Formula	Space group	Functional	E_f [eV atom⁻¹]
SrRhIrO₆	P312	r2SCAN meta-GGA	-1.39
PdReCl₆	C2/m	r2SCAN+rVV10	-0.79